When interstitial beryllium atom at a 90° Shockley partial dislocation in cubic Si (silicon) (Fd-3m) (Burgers vector 1/6⟨112⟩, line along ⟨110⟩, glide plane (111), core structure: glide set, with the single-period reconstruction, one defect per 15.4 Å of line) is calculated with HSE06 on r2SCAN geometries (remark: the same calculation in r2SCAN missed its lab check; the clean core has a lower form, which was corrected for), the segregation energy to the dislocation with E<sub>F</sub> at VBM + 0.1 eV, sign chosen so that positive means attraction is 0.58 eV and the segregation energy to the dislocation with E<sub>F</sub> at VBM + 0.98 eV, sign chosen so that positive means attraction is 1.32 eV. When cubic SrTiO<sub>3</sub> (Pm-3m) containing 1.0×10²¹ cm⁻³ substitutional Ta on Ti sites (6.25% site fraction) (regularly spaced neutral dopants, constrained to the pristine r2SCAN cell, no SO coupling) is calculated with r2SCAN (remark: not checked against measurements; forms that distort the whole host were lower), the Fermi energy measured from the bottom of the conduction band in the dopant-free host with as many added electrons and a uniform neutralizing background is 0.153 eV. We ran r2SCAN+rVV10 on SiH2Cl2 adsorbed on bare Re(0001) (coverage 0.95 per nm², intact) (remark: partly dissociated, with a bond stretched by over 18%; at best metastable, as a reacted form is lower in r2SCAN+rVV10) and found that its deformation energy of the surface is 0.18 eV, its deformation energy of the adsorbate is 2.26 eV, its interaction energy (E<sub>int</sub>) of the distorted fragments, adsorbate and surface is -5.45 eV, its ΔE<sub>c</sub>,nl on adsorption (nonlocal dispersion term) is -0.49 eV, its adsorption ΔZPE is -0.05 eV and its highest normal-mode wavenumber of the adsorbate in the harmonic approximation is 1703 cm⁻¹. We ran harmonic transition-state theory on r2SCAN+rVV10//rev-vdW-DF2 on the reaction AlH(CH3)2* → Al(CH3)2* + H* on Al-terminated θ-CuAl2(001) precovered with 9.6 Cl per nm² (1.46 nm² cell) (remark: the same calculation in rev-vdW-DF2 missed its lab check on clean surfaces' barriers; the layer has a lower arrangement that the search missed; the surface itself rearranges; the layer rearranges into a higher form than its reference, and a lower one may exist; may include a further rebuilding of the surface; any barrier to entering the layer is left out) and found that its log₁₀ of the reaction probability per gas-surface collision at 300 °C, without blocking by the layer is 0.0. When the uncharged aqueous species [Hf(C<sub>7</sub>H<sub>4</sub>O<sub>3</sub>)(OH)<sub>2</sub>(H<sub>2</sub>O)<sub>3</sub>] (capped trigonal prismatic, singlet, ligand bound by 1 carboxyl O and 1 phenolic O; ligand, in any protonation state: salicylate) is calculated with B3LYP-D4/C-PCM with 12 explicit outer waters, the average hafnium–phenolic O bond length is 2.091 Å, the average Hf–O bond distance for coordinated carboxy groups is 2.169 Å, the average Hf–OH bond length is 2.066 Å, the mean bond length ⟨Hf–O<sub>w</sub>⟩ is 2.313 Å, the total number of HBs donated to the outer solvating waters is 8 and the number of H-bonds accepted from outer-shell waters is 6. When a Ga-on-Si substitution in cubic CoSi<sub>2</sub> (cobalt disilicide) (Fm-3m) (chemical potentials bounded by the elemental phases or spontaneous vacancy formation, competing compounds not considered) is calculated with optB86b-vdW on r2SCAN geometries (remark: not checked against measurements), the Ga impurity formation energy in the Co-rich limit, referenced to bulk Ga is 0.01 eV and the Ga impurity formation energy in the Si-rich limit, referenced to bulk Ga is 0.68 eV. When an O vacancy in amorphous Ga-Zn oxide (Ga:Zn = 1:5) (150-atom sample no. 6) is calculated with HISS + transition-state theory with r2SCAN prefactors (remark: a learned potential made the glass; not checked against measurements; corrected for the glass's own relaxation), the activation energy E<sub>a</sub> for diffusion of the defect with charge +2 between 100 and 400 °C is 1.75 eV and the base-10 logarithm of the diffusivity prefactor D<sub>0</sub> in cm²/s in the +2 charge state, 100–400 °C is 1.1. We ran rev-vdW-DF2 on the reaction HCOOH* → HCOO* + H* on Ru(10-15) precovered with 1.8 PhEt per nm² (1.69 nm² cell, PhEt: ethylbenzene) (remark: this method missed its lab check on clean surfaces' barriers; any barrier to entering the layer is left out) and found that its transition-state energy relative to the gas-phase reactant is -0.76 eV. We ran r2SCAN ΔSCF on r2SCAN+rVV10 geometries on a C atom (in CH3; bonded to 3 H, and to Si of the surface; one of 2 alike) of reacted AlMe3 (split into CH3Al (on N) and 2 × CH3 (on Si)) on bare β-Si<sub>3</sub>N<sub>4</sub> (10-10) surface (adsorbed at a surface density of 0.76 × 10¹⁴ per cm²) (remark: its lab check passed, but had no case like this; other products may be lower) and found that its E<sub>B</sub>(C 1s) (adsorbate-free surface E<sub>vac</sub> = 0, calibrated to one experimental line) is 290.11 eV. When the reaction SiH2I2* → SiH2I* + I* on Ru/Si-terminated CsCl-type RuSi(110) precovered with 14.4 Si per nm² (0.97 nm² cell) is calculated with harmonic transition-state theory on rev-vdW-DF2 (remark: this method missed its lab check on clean surfaces' barriers; the surface itself rearranges), the log10 of the reverse rate constant in s⁻¹ at 300 °C, per site at unit coverages is 1.1. We ran transition-state theory on rev-vdW-DF2 with r2SCAN+rVV10's prefactor on Al adatom on graphene, biaxial tensile strain ε = 1.5%, single-adatom limit (remark: the same calculation in r2SCAN+rVV10 missed its lab check on barriers) and found that its single-path hopping rate in the most favorable direction at 25 °C is 5.3e+10 s⁻¹. We ran r2SCAN ΔSCF on r2SCAN+rVV10 geometries on a C atom (in CH3O3S; bonded to 3 H and S) of reacted MeSO3H (split into CH3O3S (on Ti) and H (on O)) on hydroxylated anatase TiO2(001), with 4.7 terminal OH per nm² (coverage 0.78 per nm²) (remark: its lab check passed, but had no case like this; the real surface's full reconstruction is left out; other products may be lower) and found that its E<sub>B</sub>(C 1s) (adsorbate-free surface E<sub>vac</sub> = 0, calibrated to one experimental line) is 291.62 eV. When O_i near the a-ZrO<sub>2</sub>/a-Al<sub>2</sub>O<sub>3</sub> interface (on the a-Al<sub>2</sub>O<sub>3</sub> side, 5.1 Å from interface 2, bonds: 2 O at charge +2, 3 Al at charge -2) is calculated with HSE06 (remark: one site in one model; the defect moves or rebonds away from this site; not converged with the cell's size; this method missed its lab check), the ε(0/-2) − E<sub>VBM</sub>, a-ZrO<sub>2</sub> is 1.95 eV, the E<sub>c</sub> − E(0/-2), amorphous ZrO<sub>2</sub> is 3.11 eV, the ε(0/-2) − E<sub>VBM</sub>, a-Al<sub>2</sub>O<sub>3</sub> is 1.65 eV and the E<sub>c</sub> − E(0/-2), amorphous Al<sub>2</sub>O<sub>3</sub> is 3.79 eV. We ran optB88-vdW on rev-vdW-DF2 geometries on an ordered monolayer of the sulfonic acid C4H10O3S (R-SO3H → RSO3* + H*, R = butyl, H* on a surface anion) on clean wurtzite ZnO(10-10) (packing density 2.98 molecules/nm², 1 per supercell) (remark: not checked against measurements) and found that its monolayer formation energy per molecule from the uncoated substrate and the vapor (negative values favorable) is -3.35 eV. We ran CCSD(T)//ωB97X-D3(BJ) on gas-phase Cu(Me-amd) + NH<sub>2</sub> -> Cu(CH<sub>3</sub>NC(CH<sub>2</sub>)NCH<sub>3</sub>) + NH<sub>3</sub> (Me-amd: N,N'-dimethylacetamidinate) (remark: the same calculation in ωB97M-V missed its lab check on transition metals' reaction enthalpies) and found that its 298 K reaction enthalpy is -43.7 kJ mol⁻¹. We ran r2SCAN + Landauer transport on the Σ7 (0001) twist grain boundary in hcp Hf (remark: this method missed its lab check; may include another fault beside the boundary) and found that its resistance-area product is 2.40 fΩ m², its mean electron reflection probability is 58.1 % and its Landauer conductance per unit area is 0.2416 ×10¹⁵ S/m². We ran r2SCAN ΔSCF on r2SCAN+rVV10 geometries on an I atom (bonded to H, and to Cu of the surface) of intact adsorbed HI on bare Cu(111) (coverage 1.14 per nm²) (remark: not checked against measurements; at best metastable, as a reacted form is lower) and found that its I 3d5/2 binding energy shift relative to I bonded to H in gas-phase HI (work function of the adsorbate-free surface added) is -1.88 eV, its I 3d5/2 BE shift, initial-state part (adsorbate-free surface WF added, reference: I bonded to H in gas-phase HI) is 1.50 eV and its electronic relaxation part of the work-function-corrected iodine 3d5/2 XPS shift vs. I attached to H in HI vapour (Φ of the adsorbate-free surface added) is -3.38 eV. When a Te-on-O substitution in monoclinic hafnium oxide (charge -1, spin 1/2, on the O site with 3 Hf at a mean 2.08 Å, about C1 symmetry, nucleus: Te with 4 Hf at 2.58 to 2.91 Å and 4 O at 2.68 to 2.95 Å, part of the defect, 2.58 Å from the atom with the most spin) is calculated with PBEsol on HSE06 geometries, the spin density integrated over the atom's Voronoi cell is 0.012 electrons. We ran PBE0-D3(BJ)/SMD//B3LYP-D4 on the cleavage of the Si-H bond of SiH<sub>2</sub>(CH<sub>3</sub>)-H (a cluster model of hydrogen-rich SiC or SiCO) by OH⁻ in aqueous solution (extra explicit waters: 3, etchant: 1 M, mechanism: associative) (remark: this method missed its lab check; the change with temperature is unreliable) and found that its log10 of the reaction rate per bond in 1/s from the Eyring equation at 80 °C with 1 M etchant is 1.8. When Sb<sub>i</sub> diffusion in sinoite (disilicon dinitride oxide) (path: the lowest for long-range travel along one line, charge -1) is calculated with HSE06 (remark: a rival form or path lies close; not checked against measurements), the volume of migration, defined as +∂E<sub>m</sub>/∂p is 7.8 Å3, the slope of migration energy vs. tensile biaxial strain in the (001) plane is -119 meV/% and the strain coefficient of the migration energy under uniaxial tension along [100] is 18 meV/%. We ran HSE06 on r2SCAN geometries on an O atom (bonded to 2 In and 2 Zn; to 2 In and 1 Zn without the defect; 3.65 Å from the defect) at an O vacancy with one H 3.7 Å away (charge -1; as H on metal; the missing O was bonded to 4 In; the metals nearest to the vacant site are Ga at 1.7 Å, In at 1.7 Å, In at 1.8 Å, In at 3.2 Å and Zn at 3.6 Å) in amorphous oxide with a metal composition of In:Ga:Zn = 4:1:1 (remark: such values missed their lab check; a learned potential made the glass; it may ionize in a larger cell; metals trap two of the electrons, and in HSE06 such forms are almost never as stable as charge +1) and found that its ¹⁷O C_Q is 4.44 MHz. When a free-standing (110) film of 6 cation layers cut from tetragonal (P42/nmc) ZrO2 (indexed on a 3.6 × 3.6 × 5.2 Å cell, with 1 NH3 taken up on each face per 26 Å² cell) is calculated with HSE06 on r2SCAN+rVV10 geometries (remark: not checked against measurements; the bare film is only metastable; it may have no barrier to the lower form; only metastable), the adsorption energy per NH<sub>3</sub> relative to the bare film (negative if favorable) is -0.922 eV. We ran ωB97M-V/SMD//B3LYP-D4 on the first transition state in the aqueous cleavage of the Si-O bond of Si(OH)3-OGe(OH)3 (a cluster model of SiGe's oxide) by HF with HCl (3 further explicit waters, etchant at 1 mol/L, its parts already together, associative path; at this point: Si-F forms) and found that its Wiberg bond order (WBO) of the silicon–oxygen bond to the leaving group is 0.70, its q<sub>IAO</sub>(central Si) is 1.92 e, its partial charge on the leaving oxygen from intrinsic atomic orbital analysis is -0.97 e and its WBI of the forming Si–F bond is 0.21. We ran binary-encounter-Bethe (BEB) theory on G0W0 levels//ωB97X-D3(BJ) on gaseous ZnCl(dmp) (name: chloro(3-dimethylaminopropyl)zinc) (remark: not checked against measurements) and found that its electron-impact ionisation rate coefficient for Maxwellian electrons at kT = 2 eV is 5.6e-16 m³/s, its electron-impact ionisation rate coefficient for Maxwellian electrons at kT = 3 eV is 4.5e-15 m³/s, its electron-impact ionisation rate coefficient for Maxwellian electrons at kT = 5 eV is 2.9e-14 m³/s and its electron-impact ionisation rate coefficient for Maxwellian electrons at kT = 10 eV is 1.5e-13 m³/s.